First-principles data

Sc in place of one Si atom 3.1 Å below the Ni-terminated δ-Ni2Si(100) surface, axes b < a < c by r2SCAN+rVV10 on rescaled rev-vdW-DF2 geometries (remark: the same calculation in rev-vdW-DF2 missed its lab check on pure metals; the clean slab may be magnetic; run without spin, though it may be magnetic; metastable, as a structure with a displaced host atom lies lower) -> ΔE_sub (Sc from Sc(s), Si to Si(s)) 1.03 eV
amorphous-phase Ga2O3, Ga atom (with a share of the trapped electrons; neighbours O at 1.85, 1.87 and 1.90 Å; nearest metal Ga at 2.44 Å; 3.36 Å from the defect) at interstitial H (charge -1; as a hydroxyl; nearest metals Ga at 2.4 Å, Ga at 2.6 Å, Ga at 3.0 Å, Ga at 3.4 Å and Ga at 3.4 Å) by HSE06 ΔSCF on r2SCAN geometries (remark: not checked against measurements; a learned potential made the glass; metals trap two of the electrons; includes a lasting rearrangement of the glass; without the cell's charged background, about 0.2 eV higher per unit of positive charge) -> gallium 2p core-level binding energy minus its mean value in the film without defects -1.21 eV
first transition state in the aqueous cleavage of the Si-O bond of Si(CH3)(OH)2-OSi(OH)3 (a cluster model of a low-k organosilicate) by HF2⁻ with NH4⁺, 3 further explicit waters, etchant at 1 mol/L, its parts already together, associative path; at this point: Si-F forms and 2 H transfers by B3LYP-D4/C-PCM -> distance between the central Si and the leaving O 1.651 Å, imag. freq. (abs. value) 155 cm-1, bond-forming Si–F distance 2.155 Å, angle between the forming bond and the leaving-group bond 85 degrees
product complex of the gas-phase protolysis Pt(MeCp)(CH3)3 + HBr → Pt(CH3)3Br + MeCpH, singlet; MeCpH: 1-methylcyclopentadiene by ωB97X-D3(BJ) -> H–C distance (bond formed in the reaction) 1.10 Å, Mayer bond index of the H-C bond that the reaction creates 0.91